We ran SevenNet-0 (machine-learned potential) on a neutral Li interstitial in PbFCl-type CeOCl (space group P4/nmm) (24-atom cell, from the pure elements) and found that its defect formation energy is 1.2 eV.
When WMoZrO<sub>8</sub> (space group Cc, No. 9) is calculated with HSE06 hybrid DFT, the calculated band gap is 4.5 eV.